Computed values

* In1 K1 Si1 (P-6m2, #187), temperature: 300, grain: 50: Boltzmann equation in PET-MAD, on a structure that the potential relaxed and DFT didn't MLIP-BTE fraction of phonon thermal conductivity arising from intermode tunneling at 300 K 1 %, 4ph share of the total scattering rate of heat-carrying phonons at 300 K (phonon BTE with an ML potential) 24 %, phonon MFP at 50% of cumulative κL at 300 K from the Boltzmann transport equation with an MLIP 39.0 nm, direction-averaged κL for 50 nm grains at 300 K from the phonon BTE with an MLIP 2.87 W/mK
* Ba2 Ca1 La1 Sb3 (P3c1, #158), temperature: 300: Boltzmann equation in PET-MAD, on a structure that the potential relaxed and DFT didn't MLIP-BTE fraction of phonon thermal conductivity arising from intermode tunneling at 300 K 39 %, 4ph share of the total scattering rate of heat-carrying phonons at 300 K (phonon BTE with an ML potential) 12 %, phonon MFP at 50% of cumulative κL at 300 K from the Boltzmann transport equation with an MLIP 12.3 nm, 300 K lattice thermal conductivity (LTC) along a from the Peierls–Boltzmann equation using a machine-learned potential 0.38 W/mK, lattice thermal conductivity along the b axis at 300 K from the Boltzmann transport equation with a machine-learning potential 0.38 W/mK, c-axis phonon thermal conductivity κph at T = 300 K (Boltzmann transport equation, MLFF) 0.80 W/mK
* Be2 K1 Na1 Sb2 (P-6m2, #187), temperature: 300, grain: 50: Boltzmann equation in PET-MAD, on a structure that the potential relaxed and DFT didn't MLIP-BTE fraction of phonon thermal conductivity arising from intermode tunneling at 300 K 0.0 %, 4ph share of the total scattering rate of heat-carrying phonons at 300 K (phonon BTE with an ML potential) 22 %, phonon MFP at 50% of cumulative κL at 300 K from the Boltzmann transport equation with an MLIP 41.7 nm, direction-averaged κL for 50 nm grains at 300 K from the phonon BTE with an MLIP 4.1 W/mK
* Sr2UO4S (R-3m), temperature: 300: Boltzmann equation in PET-OMat, on a structure that the potential relaxed and DFT didn't MLIP-BTE fraction of phonon thermal conductivity arising from intermode tunneling at 300 K 8 %, 4ph share of the total scattering rate of heat-carrying phonons at 300 K (phonon BTE with an ML potential) 7 %, phonon MFP at 50% of cumulative κL at 300 K from the Boltzmann transport equation with an MLIP 12.7 nm
* Ba1 N2 Zn2 (P-3m1, #164), temperature: 300: Boltzmann equation in PET-MAD, on a structure that the potential relaxed and DFT didn't MLIP-BTE fraction of phonon thermal conductivity arising from intermode tunneling at 300 K 6 %, 4ph share of the total scattering rate of heat-carrying phonons at 300 K (phonon BTE with an ML potential) 10 %, phonon MFP at 50% of cumulative κL at 300 K from the Boltzmann transport equation with an MLIP 23.9 nm
* Hf2 N2 S1 (P6_3/mmc, #194), temperature: 300: Boltzmann equation in PET-MAD, on a structure that the potential relaxed and DFT didn't MLIP-BTE fraction of phonon thermal conductivity arising from intermode tunneling at 300 K 1 %, 4ph share of the total scattering rate of heat-carrying phonons at 300 K (phonon BTE with an ML potential) 5 %, phonon MFP at 50% of cumulative κL at 300 K from the Boltzmann transport equation with an MLIP 36.2 nm
* OsSb2 (osmium diantimonide) (Pnnm, #58), temperature: 300: Boltzmann equation in PET-MAD, on a structure that the potential relaxed and DFT didn't MLIP-BTE fraction of phonon thermal conductivity arising from intermode tunneling at 300 K 0.0 %, 4ph share of the total scattering rate of heat-carrying phonons at 300 K (phonon BTE with an ML potential) 7 %, phonon MFP at 50% of cumulative κL at 300 K from the Boltzmann transport equation with an MLIP 70.3 nm
* Lu1 O2 Rb1 (R-3m, #166), temperature: 300: Boltzmann equation in PET-MAD, on a structure that the potential relaxed and DFT didn't MLIP-BTE fraction of phonon thermal conductivity arising from intermode tunneling at 300 K 2 %, 4ph share of the total scattering rate of heat-carrying phonons at 300 K (phonon BTE with an ML potential) 13 %, phonon MFP at 50% of cumulative κL at 300 K from the Boltzmann transport equation with an MLIP 23.5 nm
* La3 P1 Se3 (Pm-3m, #221), temperature: 300: Boltzmann equation in PET-MAD, on a structure that the potential relaxed and DFT didn't MLIP-BTE fraction of phonon thermal conductivity arising from intermode tunneling at 300 K 3 %, 4ph share of the total scattering rate of heat-carrying phonons at 300 K (phonon BTE with an ML potential) 9 %, phonon MFP at 50% of cumulative κL at 300 K from the Boltzmann transport equation with an MLIP 41.0 nm
* F1 Lu1 S1 (Pnma, #62), temperature: 300: Boltzmann equation in PET-MAD, on a structure that the potential relaxed and DFT didn't MLIP-BTE fraction of phonon thermal conductivity arising from intermode tunneling at 300 K 6 %, 4ph share of the total scattering rate of heat-carrying phonons at 300 K (phonon BTE with an ML potential) 4 %, phonon MFP at 50% of cumulative κL at 300 K from the Boltzmann transport equation with an MLIP 24.7 nm
* Ca1 O4 Rh2 (Fd-3m, #227), temperature: 300, grain: 20: Boltzmann equation in PET-MAD, on a structure that the potential relaxed and DFT didn't MLIP-BTE fraction of phonon thermal conductivity arising from intermode tunneling at 300 K 5 %, 4ph share of the total scattering rate of heat-carrying phonons at 300 K (phonon BTE with an ML potential) 2 %, phonon MFP at 50% of cumulative κL at 300 K from the Boltzmann transport equation with an MLIP 63.3 nm, direction-averaged κL for 20 nm grains at 300 K from the phonon BTE with an MLIP 6.01 W/mK
* Be1 K4 Sb2 (R-3m, #166), temperature: 300: Boltzmann equation in PET-MAD, on a structure that the potential relaxed and DFT didn't MLIP-BTE fraction of phonon thermal conductivity arising from intermode tunneling at 300 K 10 %, 4ph share of the total scattering rate of heat-carrying phonons at 300 K (phonon BTE with an ML potential) 14 %, phonon MFP at 50% of cumulative κL at 300 K from the Boltzmann transport equation with an MLIP 18.7 nm
* CaHfAs2 (R-3m), temperature: 300, grain: 50: Boltzmann equation in PET-MAD, on a structure that the potential relaxed and DFT didn't MLIP-BTE fraction of phonon thermal conductivity arising from intermode tunneling at 300 K 2 %, 4ph share of the total scattering rate of heat-carrying phonons at 300 K (phonon BTE with an ML potential) 8 %, phonon MFP at 50% of cumulative κL at 300 K from the Boltzmann transport equation with an MLIP 26.6 nm, direction-averaged κL for 50 nm grains at 300 K from the phonon BTE with an MLIP 3.04 W/mK
* K4 Pt1 S2 (R-3m, #166), temperature: 300: Boltzmann equation in PET-MAD, on a structure that the potential relaxed and DFT didn't MLIP-BTE fraction of phonon thermal conductivity arising from intermode tunneling at 300 K 8 %, 4ph share of the total scattering rate of heat-carrying phonons at 300 K (phonon BTE with an ML potential) 8 %, phonon MFP at 50% of cumulative κL at 300 K from the Boltzmann transport equation with an MLIP 22.4 nm
* In1 K2 Li3 Se4 (Pmc2_1, #26), temperature: 300: Boltzmann equation in PET-MAD, on a structure that the potential relaxed and DFT didn't MLIP-BTE fraction of phonon thermal conductivity arising from intermode tunneling at 300 K 20 %, 4ph share of the total scattering rate of heat-carrying phonons at 300 K (phonon BTE with an ML potential) 10 %, phonon MFP at 50% of cumulative κL at 300 K from the Boltzmann transport equation with an MLIP 20.6 nm
* Ba2 Br4 Cl2 Sr1 (Pm, #6), temperature: 300: Boltzmann equation in PET-MAD, on a structure that the potential relaxed and DFT didn't MLIP-BTE fraction of phonon thermal conductivity arising from intermode tunneling at 300 K 39 %, 4ph share of the total scattering rate of heat-carrying phonons at 300 K (phonon BTE with an ML potential) 17 %, phonon MFP at 50% of cumulative κL at 300 K from the Boltzmann transport equation with an MLIP 3.9 nm